Computed values

rhombohedral HfZr4N5 (hafnium zirconium nitride) [R-3m]
functional: PBEsol
bulk elastic modulus: 269 GPa

tetragonal InS (indium monosulfide) [I4/mmm]
functional: r2SCAN
ΔE_f: -0.67 eV/atom
measured: InS (Pnnm): formation enthalpy -133.9 kJ/mol (298 K)

monoclinic Zr2Ta2C3 (zirconium tantalum carbide) [C2/m]
functional: r2SCAN
calculated density: 10.09 g/cm3
energy relative to competing phases: 7 meV atom⁻¹
cohesive energy: 8.03 eV/atom
DOS at E_F: 0.29 per eV per atom

BaSrCu2O4 [P4/mmm]
functional: r2SCAN+U, from the elastic constants
longitudinal sound velocity v_l (polycrystalline average): 5.84 km/s
polycrystalline shear wave velocity v_s: 3.35 km/s
Debye characteristic temperature from elastic data: 454 K

rhombohedral ScInTe3 (scandium indium telluride) [R3m]
functional: HSE06
assured m*_DOS,h (HSE06): 0.50 m_0
average in-plane hole effective mass (HSE06): 0.252 m_0

hexagonal CsMnH3 (cesium manganese hydride) [P63/mmc]
functional: r2SCAN
magnetization M: 0.00 μ_B/atom

B1 zirconium mononitride
functional: r2SCAN
calculated density: 7.25 g/cm3
energy relative to competing phases: 16 meV atom⁻¹
cohesive energy: 7.17 eV/atom
DOS at E_F: 0.32 per eV per atom
measured: density 7.09 g/cm³ (cubic, 298 K), cohesive energy 7.25 eV per atom (NaCl type)

Nb6Mo5Ru [Immm]
functional: r2SCAN
shear modulus μ: 94 GPa
E: 247 GPa

orthorhombic CaTi2O5 (calcium titanium oxide) [Cmcm]
functional: G0W0@r2SCAN
theoretical E_g,dir − E_g (G0W0, no excitonic effects): 0.07 eV

CdAlSbTe [R3m]
functional: HSE06
theoretical smallest direct gap: 1.68 eV
theoretical SOC-corrected band gap: 1.42 eV

tetragonal intermetallic Ba4Sn2Bi5 [I4/mmm]
functional: r2SCAN+rVV10
calculated density: 6.75 g/cm3
energy relative to competing phases: 280 meV atom⁻¹
cohesive energy: 3.17 eV/atom
DOS at E_F: 0.66 per eV per atom

Ag2MgGeS4 [Pc]
functional: r2SCAN
mean atomic volume: 22.4 Å3/atom

orthorhombic NaY2Te3 (sodium yttrium telluride) [Immm]
functional: r2SCAN
ΔE_f: -1.56 eV/atom

Ag2SeO4 [Fddd]
functional: r2SCAN+rVV10
calculated density: 6.12 g/cm3
energy relative to competing phases: -51 meV atom⁻¹
cohesive energy: 3.49 eV/atom

rhombohedral Tb (terbium metal) [R-3m]
functional: optB86b-vdW
remark: 4f moments left out
magnetization M: 0.00 μ_B/atom
measured: Tb (P63/mmc): saturation moment per atom 9.33 μB (observed saturation moment)

trigonal intermetallic ScMg2Rh3 [P-3m1]
functional: r2SCAN
phonon contribution to the resistivity at T = 300 K along the best-conducting axis: 4.21 micro-ohm cm